Computed values

GGA-PBEsol gives monoclinic AlSc7N8 (C2/m, No. 12) a volume of 10.8 Å³/atom.
optB86b-vdW gives tetragonal Al6WNb (P4/mmm, No. 123) a volume of 15.4 Å³/atom.